Crystal, Theory, Remark, Result
pseudomorphic Hf overlayer on Mo(100), r²SCAN+rVV10, this method missed its lab check on wetting; the slab's magnetism may be an artefact, "film growth energy per atom for ML 1 with unstrained bulk metal as the reference (negative sign = wetting) -1.25 eV; film growth energy per atom for monolayer 2, referenced to the relaxed bulk metal 0.08 eV; film growth energy per atom for monolayer 3, referenced to the relaxed bulk metal 0.13 eV; difference in surface energy between the 1 ML-covered and clean substrate, film atoms referenced to the bulk metal -2.03 J/m²; first-layer binding energy per atom with respect to isolated gas-phase atoms (positive if bound) 7.94 eV; energy of the substrate-capped first monolayer relative to the uncapped overlayer, per film atom 1.23 eV"
pseudomorphic Nb on Pt(110), DFT (PBEsol), the same calculation in r2SCAN+rVV10 missed its lab check on wetting, "film growth energy per atom for ML 1 with unstrained bulk metal as the reference (negative sign = wetting) -0.90 eV; film growth energy per atom for monolayer 2, referenced to the relaxed bulk metal 0.26 eV; film growth energy per atom for monolayer 3, referenced to the relaxed bulk metal 0.08 eV; difference in surface energy between the 1 ML-covered and clean substrate, film atoms referenced to the bulk metal -1.33 J/m²; energy of the substrate-capped first monolayer relative to the uncapped overlayer, per film atom -1.12 eV"
pseudomorphic Ta overlayer on Pt(100), r²SCAN+rVV10, this method missed its lab check on wetting, "film growth energy per atom for ML 1 with unstrained bulk metal as the reference (negative sign = wetting) -0.30 eV; difference in surface energy between the 1 ML-covered and clean substrate, film atoms referenced to the bulk metal -0.61 J/m²; first-layer binding energy per atom with respect to isolated gas-phase atoms (positive if bound) 8.60 eV; energy of the substrate-capped first monolayer relative to the uncapped overlayer, per film atom -1.86 eV"
pseudomorphic Ir overlayer on Mg(0001), r²SCAN+rVV10, this method missed its lab check on wetting, "film growth energy per atom for ML 1 with unstrained bulk metal as the reference (negative sign = wetting) 1.56 eV; film growth energy per atom for monolayer 2, referenced to the relaxed bulk metal 1.17 eV; film growth energy per atom for monolayer 3, referenced to the relaxed bulk metal 0.61 eV; difference in surface energy between the 1 ML-covered and clean substrate, film atoms referenced to the bulk metal 2.86 J/m²; first-layer binding energy per atom with respect to isolated gas-phase atoms (positive if bound) 6.02 eV; energy of the substrate-capped first monolayer relative to the uncapped overlayer, per film atom -1.49 eV"
pseudomorphic Pt on Ag(100), RPBE, the same calculation in r2SCAN+rVV10 missed its lab check on wetting, "film growth energy per atom for ML 1 with unstrained bulk metal as the reference (negative sign = wetting) 0.66 eV; film growth energy per atom for monolayer 2, referenced to the relaxed bulk metal 0.10 eV; film growth energy per atom for monolayer 3, referenced to the relaxed bulk metal -0.01 eV; difference in surface energy between the 1 ML-covered and clean substrate, film atoms referenced to the bulk metal 1.19 J/m²; first-layer binding energy per atom with respect to isolated gas-phase atoms (positive if bound) 4.17 eV; energy of the substrate-capped first monolayer relative to the uncapped overlayer, per film atom -0.56 eV"
coherently strained Co film on bare TiC(100), DFT (PBEsol), the same calculation in r2SCAN+rVV10 missed its lab check on wetting, "film growth energy per atom for ML 1 with unstrained bulk metal as the reference (negative sign = wetting) 1.30 eV; film growth energy per atom for monolayer 2, referenced to the relaxed bulk metal -0.36 eV; film growth energy per atom for monolayer 3, referenced to the relaxed bulk metal 0.36 eV; difference in surface energy between the 1 ML-covered and clean substrate, film atoms referenced to the bulk metal 2.23 J/m²; first-layer binding energy per atom with respect to isolated gas-phase atoms (positive if bound) 4.52 eV"
pseudomorphic Ir on Ru(0001), DFT (PBEsol), the same calculation in r2SCAN+rVV10 missed its lab check on wetting, "film growth energy per atom for ML 1 with unstrained bulk metal as the reference (negative sign = wetting) -0.29 eV; film growth energy per atom for monolayer 2, referenced to the relaxed bulk metal 0.09 eV; film growth energy per atom for monolayer 3, referenced to the relaxed bulk metal 0.03 eV; difference in surface energy between the 1 ML-covered and clean substrate, film atoms referenced to the bulk metal -0.75 J/m²; first-layer binding energy per atom with respect to isolated gas-phase atoms (positive if bound) 8.67 eV; energy of the substrate-capped first monolayer relative to the uncapped overlayer, per film atom 0.32 eV"
"pseudomorphic Ir on bare TiN(111), ending in Ti", RPBE, the same calculation in r2SCAN+rVV10 missed its lab check on wetting; the slab's magnetism may be an artefact, "film growth energy per atom for ML 1 with unstrained bulk metal as the reference (negative sign = wetting) -0.89 eV; film growth energy per atom for monolayer 2, referenced to the relaxed bulk metal 0.97 eV; film growth energy per atom for monolayer 3, referenced to the relaxed bulk metal 0.27 eV; difference in surface energy between the 1 ML-covered and clean substrate, film atoms referenced to the bulk metal -1.84 J/m²; first-layer binding energy per atom with respect to isolated gas-phase atoms (positive if bound) 7.42 eV"
epitaxial Nb film lattice-matched in plane to bare Ta-terminated θ-TaN(0001), r²SCAN+rVV10, this method missed its lab check on wetting; the slab's magnetism may be an artefact, "film growth energy per atom for ML 1 with unstrained bulk metal as the reference (negative sign = wetting) -0.26 eV; film growth energy per atom for monolayer 2, referenced to the relaxed bulk metal 0.13 eV; film growth energy per atom for monolayer 3, referenced to the relaxed bulk metal 0.10 eV; difference in surface energy between the 1 ML-covered and clean substrate, film atoms referenced to the bulk metal -0.57 J/m²; first-layer binding energy per atom with respect to isolated gas-phase atoms (positive if bound) 7.02 eV"
pseudomorphic Zr overlayer on Nb(100), DFT (PBEsol), the same calculation in r2SCAN+rVV10 missed its lab check on wetting, "film growth energy per atom for ML 1 with unstrained bulk metal as the reference (negative sign = wetting) -0.71 eV; film growth energy per atom for monolayer 2, referenced to the relaxed bulk metal 0.20 eV; film growth energy per atom for monolayer 3, referenced to the relaxed bulk metal 0.02 eV; difference in surface energy between the 1 ML-covered and clean substrate, film atoms referenced to the bulk metal -1.06 J/m²; first-layer binding energy per atom with respect to isolated gas-phase atoms (positive if bound) 7.49 eV; energy of the substrate-capped first monolayer relative to the uncapped overlayer, per film atom 1.15 eV"
pseudomorphic Ir on single-layer MoS₂, r²SCAN+rVV10, this method missed its lab check on wetting, "film growth energy per atom for ML 1 with unstrained bulk metal as the reference (negative sign = wetting) 2.99 eV; film growth energy per atom for monolayer 2, referenced to the relaxed bulk metal 0.79 eV; film growth energy per atom for monolayer 3, referenced to the relaxed bulk metal 0.70 eV; difference in surface energy between the 1 ML-covered and clean substrate, film atoms referenced to the bulk metal 5.49 J/m²; first-layer binding energy per atom with respect to isolated gas-phase atoms (positive if bound) 4.59 eV"
pseudomorphic Mo overlayer on V(100), DFT (PBEsol), the same calculation in r2SCAN+rVV10 missed its lab check on wetting, "film growth energy per atom for ML 1 with unstrained bulk metal as the reference (negative sign = wetting) 0.23 eV; film growth energy per atom for monolayer 2, referenced to the relaxed bulk metal 0.16 eV; film growth energy per atom for monolayer 3, referenced to the relaxed bulk metal 0.22 eV; difference in surface energy between the 1 ML-covered and clean substrate, film atoms referenced to the bulk metal 0.43 J/m²; first-layer binding energy per atom with respect to isolated gas-phase atoms (positive if bound) 6.89 eV; energy of the substrate-capped first monolayer relative to the uncapped overlayer, per film atom -0.20 eV"